DFT results

When AlAs in #216 (under uniaxial tension along [111], all other stress components relaxed) is calculated with r2SCAN, the d(Al–As) of the most stretched bond at tensile strain ε = 0% is 2.457 Å, the d(Al–As) of the most stretched bond at tensile strain ε = 1% is 2.471 Å, the d(Al–As) of the most stretched bond at tensile strain ε = 2.5% is 2.494 Å, the d(Al–As) of the most stretched bond at tensile strain ε = 5% is 2.536 Å, the d(Al–As) of the most stretched bond at tensile strain ε = 7.5% is 2.585 Å and the d(Al–As) of the most stretched bond at tensile strain ε = 10% is 2.641 Å.